DFT results

rhombohedral Ag6SbF12 (space group R-3, no. 148) was studied in DFT-r2SCAN, where its average volume of silver atoms by Bader partitioning equals 19.9 Å^3, its average volume of antimony atoms by Bader partitioning equals 8.3 Å^3 and its average volume of fluorine atoms by Bader partitioning equals 14.4 Å^3. Within DFT-r2SCAN, hexagonal CaRu6As4 (calcium ruthenium arsenide) (space group P-6m2, no. 187) is found to have an average partial charge on calcium by Bader partitioning of 1.39 e, an average partial charge on ruthenium by Bader partitioning of -0.08 e and an average partial charge on arsenic by Bader partitioning of -0.22 e. trigonal AgPt2Te3 (silver platinum telluride) (space group P-3m1, no. 164) was studied in DFT-r2SCAN, where its closest Pt–Te contact distance equals 2.61 Å and its closest Ag–Pt contact distance equals 2.86 Å. Within DFT-HSE06, monoclinic In2Ti3S8 (indium titanium sulfide) (space group C2/m, no. 12) is found to have a computed band gap E_g of 0.97 eV. Within DFT-r2SCAN, Sr2CuAu4Zn3 (space group P-4m2) is found to have a L* (CIELAB colour) of 88, a CIELAB a* of -3, a b* of 4 and a colour coordinate C* (CIELAB) of 5. rhombohedral Mn2AlCr3Se8 (manganese aluminum chromium selenide) (space group R-3m, no. 166) was studied in DFT-HSE06, where its computed minimum vertical gap between the valence and conduction bands equals 1.91 eV. Within DFT-r2SCAN, orthorhombic NaMnS2 (sodium manganese sulfide) (space group Pmn21, no. 31) is found to have a CBM effective mass of 1.00 m_e. Within DFT-r2SCAN, rhombohedral Zr-Mn-Ni compound Zr2Mn3Ni (space group R-3m, no. 166) is found to have an elastic constant C11 of 224 GPa, an elastic constant C12 of 49.3 GPa, an elastic constant C13 of 52.3 GPa, an elastic constant C33 of 225 GPa, an elastic constant C44 of 77.9 GPa and an elastic constant C14 of 11.1 GPa.